DFT results

[DFT-r2SCAN] Ni₂Al₃ (space group #164), off-center substitutional H at the Al site, Wyckoff position 1a of Al: defect relaxation volume (180-site supercell) = -3.9 Å³, shortest defect–Ni distance = 1.64 Å, displacement of the H defect atom from its site center = 1.06 Å, net atomic charge of the H defect atom from Bader analysis = -0.33 e
[ωB97M-V//r2SCAN+rVV10] Si₂Cl₆ adsorbed on low-cristobalite SiO₂(101) with a surface Si–CH₃ density of 4.9 nm⁻², molecular adsorbate, areal density 0.61 nm⁻² (remark: not checked against measurements): electronic adsorption energy ΔE_ads, exothermic negative = -0.45 eV
[HSE06 on r2SCAN geometries] reduced-density amorphous InGaZnO₄ (ρ = 5.24 g cm⁻³), metal with a share of the trapped electrons at an O vacancy holding one H (charge -1; with two electrons trapped on metals) (remark: such values missed their lab check; a learned potential made the glass; some sites may ionize in a larger cell; most sites are probably less stable than at charge +1): mean absolute ⁶⁷Zn quadrupolar coupling constant C_Q over 8 sites where that atom is Zn = 23.2 MHz, min abs(C_Q) of ⁶⁷Zn over 8 sites where the atom is Zn = 9.3 MHz, maximum magnitude of the ⁶⁷Zn quadrupolar coupling constant C_Q over 8 sites where that atom is Zn = 47.5 MHz, 1σ scatter of absolute ⁶⁷Zn C_Q values over 8 sites occupied by Zn = 13.2 MHz, absolute ⁷¹Ga C_Q (mean of 7 sites where that metal is Ga) = 23.0 MHz, minimum absolute ⁷¹Ga quadrupolar coupling constant C_Q among 7 sites where that atom is Ga = 8.6 MHz
[DFT-PBEsol] AlN(101̄0) fully covered with Al–NH₂ and N–H groups (one adsorbate per top-layer Al or N), band of the scissor of NH2 bonded to Al (one mode per cell) at the reacting site after the step N-H* + SiMe3(NMe2) → N-SiMe3* + HNMe2, supercell cross-section 0.9 nm² (remark: not checked against measurements; the product may have lower forms; rough, from few k-points): absolute IR intensity A per cell (E ∥ surface, both directions summed) = 0.1 km/mol
[DFT (LDA)] noncentrosymmetric orthorhombic Pca2₁ polymorph of ZrO₂, (001) layer biaxially strained by -3% (remark: not checked against measurements): lattice constant a = 5.057 Å, lattice parameter b = 4.866 Å, cell parameter c = 5.146 Å
[ωB97M-V//ωB97X-D3(BJ)] gas-phase dissociation BMe2(NHMe)⁺ → BMe2 + NHMe⁺ (rearranged) (remark: not checked against measurements): dissociation energy (T = 0 K) = 2.60 eV
[HISS] N on O's site in amorphous In-Ga oxide (In:Ga = 2:1), at an O site originally bonded to Ga at 1.87 Å, Ga at 1.92 Å, In at 2.24 Å (remark: a learned potential made the glass; not checked against measurements, and a related check on crystals missed; one site in one model; may include the glass's own relaxation): transition level (+1/-1) below E_c = 0.72 eV, transition level (+1/-1) above E_v = 2.68 eV
[r2SCAN + Landauer transport] (112̄7)[11̄00] symmetric tilt grain boundary of hcp Ti (remark: this method missed its lab check; a lower structure may exist; may depend on the cell's size; may not be converged; its magnetic state is unsure): RA_↑ = 7.70 fΩ m², spin-down RA product = 7.90 fΩ m²
[HSE06-D3(BJ)//r2SCAN+rVV10] H-covered Ge(001)-2×1, with one Ga atom as the first atom's partner in its dimer, reaction H* + H* → H2(g) (recombinative desorption) at neighbouring atoms of two dimers in one row (Ge-H and Ge-H), no H on Ga, 2.56 nm² cell (remark: r2SCAN+rVV10 missed its lab check on barriers): activation barrier = 1.71 eV, reverse barrier from the adsorbed products = 0.29 eV
[HSE06 (partly with r2SCAN force constants) + T-matrix and Boltzmann transport] beta-gallium oxide (space group #12), Ti substitutional on Ga, Ga_oct site, charge state +1, n_def = 1 × 10²⁰ cm⁻³, scattering by free carriers not included (remark: the same calculation in r2SCAN missed its lab check on dopants that give free carriers; the defect's scattering is probably a little low; the change in the bonds probably reaches beyond the atoms calculated): average inverse relaxation time for phonon-defect scattering at 1.5 THz = 0.34 ns⁻¹, average inverse relaxation time for phonon-defect scattering at 2 THz = 1.6 ns⁻¹, average inverse relaxation time for phonon-defect scattering at 3 THz = 7.4 ns⁻¹, average inverse relaxation time for phonon-defect scattering at 4 THz = 33 ns⁻¹, average inverse relaxation time for phonon-defect scattering at 6 THz = 30 ns⁻¹
[ωB97M-V//ωB97X-D3(BJ)] the gas-phase reaction Ru(C2H5)Cp(CO) + SiF(OH)(OSiH3)2 → RuH(OSiF(OSiH3)2)(C2H5)Cp(CO), second reactant: a molecular model of a silanol beside a fluoride; surface modeled: silica (remark: not checked against measurements): activation enthalpy ΔH‡ at 298 K for the singlet pathway from isolated reactants = 64.6 kJ/mol
[rev-vdW-DF2] SiH₂Br₂(a) → SiHBr₂(a) + H(a) on the Mo(111) facet (remark: not checked against measurements): reaction energy relative to isolated adsorbed species, without coadsorbate interactions = -2.28 eV